Computed values

orthorhombic Ca1 Ga2 Pd1 Sn1 (Fmm2) by WC → calculated electronic band gap 0.00 eV
CuAu-type copper gallium diselenide by HSE06 → calculated electronic band gap 0.95 eV; vs experiment: CuGaSe2 (chalcopyrite): band gap 1.7 eV (direct, approximate)